Calculated properties

compound; space group; functional; result
Dy9Sb5O5; P4/n; r2SCAN; "colour CIELAB (L*) 65; colour CIELAB (a*) -2; colour CIELAB (b*) -4; colour CIELAB (C*) 4"
huntite-type dysprosium aluminum borate; -; r2SCAN; "mean Bader charge (Dy) 2.28 e; mean Bader charge (Al) 2.61 e; mean Bader charge (B) 2.43 e; mean Bader charge (O) -1.65 e"